DFT results

## hydrogen interfacial diffusion at the coincidence-lattice interface of Cu(111) against Si$_{3}$N$_{4}$(0001) in its β phase, 9:1 heterointerface supercell, azimuthal angle 0°, misfit strain of -0.3% and -0.3% accommodated in Si$_{3}$N$_{4}$
RPBE results
remark: the same calculation in r2SCAN missed its lab check; an idealized interface
segregation energy from its most stable site in bulk Cu (negative if bound): -0.53 eV

## N replacing O near the interface of an amorphous HfO$_{2}$ layer on amorphous InGaZn$_{4}$O$_{7}$, mixed Ga/Zn coordination (1 Ga, 2 Zn), 4.0 Å inside a-InGaZn$_{4}$O$_{7}$ from interface 2
HISS results
remark: one site in one model; a metastable level in HSE06; not converged with the cell's size; the same calculation in HSE06 missed its lab check
transition level above valence band of amorphous InGaZn4O7 (+3/+2): 1.25 eV